According to r²SCAN, Co3Ti2Y (space group P4/mmm) has an elastic tensor component C11 of 234 GPa, an elastic tensor component C12 of 66.7 GPa, an elastic tensor component C13 of 65.9 GPa, an elastic tensor component C33 of 265 GPa, an elastic tensor component C44 of 63.4 GPa and an elastic tensor component C66 of 74.8 GPa.
At the r²SCAN+rVV10 level, Pa3LiRb4Te8 (space group R-3m) shows a Li-site Vzz of 0.00 ×10²¹ V/m².
According to r²SCAN, ordered Ba0.5Sr0.5Pt (space group P-6m2) (remark: metallic, and in good metals electrons carry most of the heat) has a B/G of 2.58, a compressional wave velocity of 3.15 km s⁻¹, a shear wave velocity of 1.59 km s⁻¹, an average speed of sound of 1.79 km s⁻¹, a TD of 173 K and a theoretical minimum κL of 0.37 W/mK.
At the r²SCAN level, Sc6CoSe5 (space group C2/m) shows a density of states at the Fermi level of 0.21 per eV per atom.
At the HSE level, Cu2Fe5P6O24 (space group P-1) shows a calculated bandgap energy of 1.61 eV.
According to r²SCAN+rVV10, SrPbTe2 (space group R-3m) has an electron density-of-states effective mass of 0.35 m₀, a CB effective density of states at 300 K of 5.2e+18 per cm³, an E_CB2 − E_CB1 of 0.44 eV, a mh of 0.49 m₀, a hole DOS effective mass of 0.45 m₀ and a valence band effective density of states Nv at 300 K of 7.6e+18 per cm³.
At the r²SCAN level, Pt3Sb2S2 (space group I213) shows a reflectance at a wavelength of 450 nm of 42 %, a reflectance at a wavelength of 550 nm of 50 %, a reflectance at a wavelength of 633 nm of 53 % and a reflectance at a wavelength of 650 nm of 54 %.
According to r²SCAN, ordered Sr0.5Ca0.5Sn3 (space group P4/mmm) has an ωp of 4.54 eV, an RMS Fermi velocity of 9.12 ×10⁵ m/s, a resistivity–mean free path product (ρλ) of 23.6 ×10⁻¹⁶ Ω m², a minimum unscreened plasma frequency of 4.53 eV, a maximum plasma frequency of 4.55 eV and a ρλ product along the best axis of 23.6 ×10⁻¹⁶ Ω m².
At the r²SCAN+rVV10 level, Ba4Si2Te5Se3 (space group P1) shows a Bader partial charge averaged over Ba sites of 1.45 e, a Bader partial charge averaged over Si sites of 1.47 e, a Bader partial charge averaged over Te sites of -0.98 e and a Bader partial charge averaged over Se sites of -1.28 e.
At the r²SCAN level, Ag2AuZnGa (space group P21/m) shows a reflectance at a wavelength of 450 nm of 70 %, a reflectance at a wavelength of 550 nm of 69 %, a reflectance at a wavelength of 633 nm of 69 % and a reflectance at a wavelength of 650 nm of 70 %.
At the r²SCAN level, Ba2Ga2Al (space group C2/m) shows an atomic volume of 29.8 Å³/atom.
According to r²SCAN, NpPt6B2 (space group P6/mmm) has an electron occupation of the 2p subshell per boron atom of 2.5 and an EF-referenced center of mass of the occupied B 2p partial DOS of -5.60 eV.
At the r²SCAN level, ZrPtCuSi2 (space group I-4m2) shows an average Bader volume of Zr of 14.5 Å³, an average Bader volume of Pt of 21.6 Å³, an average Bader volume of Cu of 11.7 Å³ and an average Bader volume of Si of 13.9 Å³.
At the r²SCAN level, RhNi5Ge2 (space group Pbam) shows a Bader partial charge averaged over Ni sites of -0.02 e, a Bader partial charge averaged over Rh sites of -0.46 e and a Bader partial charge averaged over Ge sites of 0.29 e.
According to r²SCAN, Pt2FeMo (space group I4/mmm) has an electron occupation of the 4d subshell per molybdenum atom of 5.3, an EF-referenced center of mass of the occupied Mo 4d partial DOS of -3.21 eV, an electron occupation of the 3d subshell per iron atom of 6.5, an EF-referenced center of mass of the occupied Fe 3d partial DOS of -3.48 eV, an electron occupation of the 5d subshell per platinum atom of 8.9 and an EF-referenced center of mass of the occupied Pt 5d partial DOS of -4.48 eV.
According to r²SCAN, PtIr3Y2Si4 (space group P-4m2) has an optical dielectric constant (real part, 633 nm) of -4.0 and an imaginary part of the dielectric constant at a wavelength of 633 nm of 17.
According to r²SCAN+rVV10, InSc2Te4 (space group Cmcm) has an atomic volume of 29.3 Å³/atom.
According to r²SCAN, CoMoNbTi (space group F-43m) has an E_form of -0.16 eV/atom.
According to r²SCAN, Ca6Tl5Sn (space group Cmmm) has a density of states at the Fermi energy including spin-orbit interaction of 0.47 per eV per atom.
According to r²SCAN+rVV10, CrBa2S4 (space group Pnma) has a nearest-neighbour bond length d(Cr–S) of 2.14 angstrom and a nearest-neighbour bond length d(Ba–S) of 3.13 angstrom.
At the r²SCAN+U+rVV10 level, CsScVBr6 (space group P312) shows an energy above the convex hull of 54 meV per atom and a density ρ of 3.61 g/cm³.
According to r²SCAN, GaTaSe2 (space group P-6m2) has an optical dielectric constant (real part, 633 nm) of 9.8 and an imaginary part of the dielectric constant at a wavelength of 633 nm of 9.2.
At the r²SCAN level, Cu3SrSe3 (space group R-3) shows a bare intraband plasma frequency ħω_p of 2.15 eV, a minimum Drude plasma frequency over polarization directions of 1.50 eV, a lowest plasmon energy of 1.46 eV, a width of the transparent window on the high-energy side of the plasmon of 0.42 eV, a percentage of solar radiation absorbed by an opaque slab of 69 % and a T_vis of a 10 nm film of 86 %.
According to r²SCAN, AuCuS (space group Cmcm) has an energy above the convex hull of 40 meV per atom, a cohesive energy (E_coh) of 3.58 eV/atom, a density ρ of 7.86 g/cm³ and an E_form (SOC) of -0.147 eV/atom.
According to r²SCAN, MnTa3S6 (space group P6322) has an average Bader volume of Mn of 11.0 Å³, an average Bader volume of Ta of 13.1 Å³ and an average Bader volume of S of 22.2 Å³.
According to r²SCAN, PtPdCo2Si2 (space group P4mm) has an electron occupation of the 3d subshell per cobalt atom of 8.0, an EF-referenced center of mass of the occupied Co 3d partial DOS of -1.68 eV, an electron occupation of the 4d subshell per palladium atom of 9.3, an EF-referenced center of mass of the occupied Pd 4d partial DOS of -3.65 eV, an electron occupation of the 5d subshell per platinum atom of 9.0 and an EF-referenced center of mass of the occupied Pt 5d partial DOS of -3.85 eV.
According to r²SCAN, Pd4Au3Sb (space group I4/mmm) has an ωp of 5.36 eV, an RMS Fermi velocity of 7.28 ×10⁵ m/s, a resistivity–mean free path product (ρλ) of 12.9 ×10⁻¹⁶ Ω m², a minimum unscreened plasma frequency of 4.67 eV, a maximum plasma frequency of 5.67 eV and a ρλ product along the best axis of 11.4 ×10⁻¹⁶ Ω m².
At the r²SCAN level, InCu2Gd2 (space group P4/mbm) (remark: metallic, and in good metals electrons carry most of the heat) shows a B/G of 2.01, a compressional wave velocity of 3.81 km s⁻¹, a shear wave velocity of 2.09 km s⁻¹, an average speed of sound of 2.33 km s⁻¹, a TD of 249 K and a theoretical minimum κL of 0.57 W/mK.
According to r²SCAN+rVV10, GaHI4 (space group P-1) has an electron occupation of the 4s subshell per gallium atom of 1.1, a centre of gravity of the occupied Ga 4s states with respect to the top of the valence band of -6.91 eV, an electron occupation of the 4p subshell per gallium atom of 1.8, an electron occupation of the 1s subshell per hydrogen atom of 0.7, a centre of gravity of the occupied H 1s states with respect to the top of the valence band of -5.16 eV and an electron occupation of the 5p subshell per iodine atom of 5.1.
At the r²SCAN level, GaCa3Na3P4 (space group P63mc) shows a Na-site Vzz of 1.26 ×10²¹ V/m², a η of the EFG at Na of 1, a size of the Na NMR quadrupolar coupling CQ of 3.16 MHz, a highest NQR transition frequency for Na of 1.82 MHz, a Ca-site Vzz of -1.07 ×10²¹ V/m² and a η of the EFG at Ca of 0.90.
At the r²SCAN level, PtZn2Al6 (space group Immm) shows a reflectance at a wavelength of 450 nm of 64 %, a reflectance at a wavelength of 550 nm of 48 %, a reflectance at a wavelength of 633 nm of 38 % and a reflectance at a wavelength of 650 nm of 36 %.
According to r²SCAN, C14 Os2Ho has an ωp of 4.03 eV, an RMS Fermi velocity of 3.25 ×10⁵ m/s, a resistivity–mean free path product (ρλ) of 10.5 ×10⁻¹⁶ Ω m², a minimum unscreened plasma frequency of 3.66 eV, a maximum plasma frequency of 4.68 eV and a ρλ product along the best axis of 7.75 ×10⁻¹⁶ Ω m².